Computed values

We ran r²SCAN on O5 S1 Ti1 [P2₁2₁2₁, No. 19] and found that its energy of formation is -2.2 eV/atom. In the lab, O5 S1 Ti1 (phase not stated) shows a formation enthalpy of -1637 kJ/mol (298 K).
When the hafnium telluride Hf₃Te₄ [C2/m, No. 12] is calculated with r²SCAN, the energy of formation is -0.9 eV/atom.
When Pd8Au2Te [C2/m] is calculated with r²SCAN, the energy of formation is -0.1 eV/atom.
When the zinc aluminum sulfide ZnAl₂S₄ [Fd3̄m, No. 227] is calculated with r2SCAN+rVV10, the energy of formation is -1.2 eV/atom.
We ran r2SCAN+U on the rubidium vanadium molybdenum oxide RbVMo₂O₈ [P3̄m1, No. 164] and found that its energy of formation is -2.2 eV/atom.
When Ge1 Sc1 Te3 [P2₁/m, No. 11] is calculated with r2SCANh, the energy of formation is -0.7 eV/atom.
We ran HSE06+D3 on I1 Tb1 Te1 [Pmmn, No. 59] and found that its energy of formation is -1.6 eV/atom.
We ran r2SCAN+rVV10 on the magnesium palladium antimonide MgPd₂Sb [Fm3̄m, No. 225] and found that its energy of formation is -0.6 eV/atom.
We ran r²SCAN on the niobium germanide NbGe [Cmcm, No. 63] and found that its energy of formation is -0.3 eV/atom.
We ran HSE06 on the gallium tantalum oxide GaTaO₃ [C2/m, No. 12] and found that its energy of formation is -2.2 eV/atom.
When Li2PdAl [F-43m] is calculated with GGA-PBEsol, the energy of formation is -0.5 eV/atom.
When As2 Cu1 In3 Se2 [P4̄m2, No. 115] is calculated with r²SCAN, the energy of formation is -0.5 eV/atom.
When Heusler ScCu₂In is calculated with r²SCAN, the energy of formation is -0.4 eV/atom.
We ran r2SCAN+rVV10 on the titanium chromium carbide TiCrC₂ [R3̄m, No. 166] and found that its energy of formation is -0.5 eV/atom.
When the barium strontium calcium oxide Ba₂₃Sr₈CaO₃₂ [P4/mmm, No. 123] is calculated with r2SCAN0, the energy of formation is -2.8 eV/atom.
We ran HSE06 on the silver bismuth oxide Ag₅BiO₄ [P2₁/c, No. 14] and found that its energy of formation is -0.3 eV/atom.
When HoIn intermetallic [Pm3̄m, No. 221] is calculated with GGA-PBEsol, the energy of formation is -0.5 eV/atom.
We ran r²SCAN on the yttrium nickel boride Y₂Ni₂₁B₆ [Fm3̄m, No. 225] (no spin) and found that its energy of formation is -0.3 eV/atom.
When the platinum selenide PtSe [P4₂/mmc, No. 131] is calculated with r2SCAN+rVV10, the energy of formation is -0.3 eV/atom.
When Nd3FeO6 [Cmc21] is calculated with r2SCAN+U, the energy of formation is -3.2 eV/atom.
We ran PBE0 on the bismuth vanadium oxide Bi₂₄V₂O₄₁ [P222, No. 16] and found that its energy of formation is -1.3 eV/atom.
We ran r2SCAN+rVV10 on AgIn2SbTe2 [Cm] and found that its energy of formation is -0.3 eV/atom.
When As1 Na2 S1 Se2 [C2/m, No. 12] is calculated with vdW-DF3-opt2, the energy of formation is -0.6 eV/atom.
We ran r2SCAN+rVV10 on Ruddlesden-Popper Ba2PbO4 [I4/mmm] and found that its energy of formation is -2.3 eV/atom.
We ran r²SCAN on N8 Nb8 O24 Sn1 Sr15 [Cm, No. 8] and found that its energy of formation is -2.6 eV/atom.
When the hafnium nitride Hf₆N [P3̄1m, No. 162] is calculated with r²SCAN, the energy of formation is -0.6 eV/atom.
We ran r²SCAN on γ-ZrH [P42/mmc] and found that its energy of formation is -0.5 eV/atom.
When V₅Au intermetallic [P3̄c1, No. 165] is calculated with r²SCAN, the energy of formation is -0.1 eV/atom.
When Ca11Sn(O2)6F12 [P1] is calculated with r²SCAN, the energy of formation is -3.0 eV/atom.
We ran r2SCAN+rVV10 on Rh [Fm-3m] (no spin) and found that its energy of formation is 0.0 eV/atom.
We ran HSE06 on Cu3 O1 P1 Se3 [Cm, No. 8] and found that its energy of formation is -0.5 eV/atom.
We ran r²SCAN on TbFeSi [P4/nmm] and found that its energy of formation is -0.6 eV/atom.